Formula & Space group & Functional & Remark & Conduction-band effective mass [m_e] \\
\hline
Ga$_{2}$AlBN$_{4}$ & #156 & LDA & - & 0.34 \\
MgCd$_{3}$S$_{2}$TeSe & #8 & PBEsol & - & 0.12 \\
Mn$_{2}$F$_{3}$I & #8 & r²SCAN+D3(BJ) & not the ground state; doubtful & 0.44 \\
CdZn6Te7 & R3m & r2SCAN & - & 0.11 \\
Rb2GeCl5Br & I4mm & MVS & - & 0.64 \\
Bi$_{2}$OSe$_{2}$ & #12 & HLE16 & - & 0.30 \\
InAl2P2As & Cm & LDA & doubtful & 0.33 \\
LiInS2 & Pmn21 & r2SCAN & - & 0.30 \\